Computed values

crystal & system & functional & remark & result \\
\hline
a CuInP2S6-type monolayer of CuLaP2S6 & lowest form kept from a search in a 2×1 cell, on the polar form's lattice, space group P1 & r2SCAN+rVV10 & not checked against measurements; only roughly relaxed, and may have returned to the polar or another known form & energy measured from the polar state -167.00 meV per 10-atom cell; absolute potential difference between the vacua on its two sides 0.02 V; vertical distance between the topmost and bottommost atoms 4.20 Å \\
CuInP$_{2}$S$_{6}$-type monolayer of CuScP$_{2}$Se$_{6}$ & zero polar displacement, clamped to the polar-phase cell & DFT (PBEsol) & not checked against measurements & energy measured from the polar state 8.15 meV per 10-atom cell \\
CuInP$_{2}$S$_{6}$-type monolayer of CuYP$_{2}$S$_{6}$ & in a form with the mobile ion in the middle plane, moved towards the phosphorus, on the polar form's lattice & DFT (PBEsol) & not checked against measurements & energy measured from the polar state 109.09 meV per 10-atom cell \\